When chalcopyrite copper indium sulfide (under biaxial strain of -3% in the (100) plane) is calculated with GGA-PBEsol, the strain energy per atom is 9.144 meV per atom and the average in-plane normal stress (+ tensile, − compressive) is -2.390 GPa.
We ran PET-OMat-S (machine-learned potential) on CdBeSe2 (Cm, no. 8) and found that its isotropic shear modulus μ (Hill approximation) is 27.11 GPa, its Young's modulus (Voigt–Reuss–Hill average) is 70.01 GPa, its Hill-averaged Poisson ratio is 0.291, its polycrystalline longitudinal elastic wave velocity vl is 4.256 km/s, its aggregate shear-wave velocity VS is 2.310 km/s and its θD from elastic constants is 270.5 K.